Within PBEsol, the band of the bend of OH bonded to Si (mixed with the Si-O stretch of OH bonded to Si; the lower in wavenumber of 2 such; one mode per cell) at the reacting site before the step O-HfCl3* + iPrOH → O-HfCl2(OiPr)* + HCl (earlier: HfCl4 binds at O-H and loses Cl as HCl) on α-cristobalite SiO2(101) with a single-silanol density of 4.9 nm⁻² (1.6 nm² cell) (remark: such values missed their lab check in r2SCAN+rVV10) is found to have a harmonic wavenumber of 870 cm-1.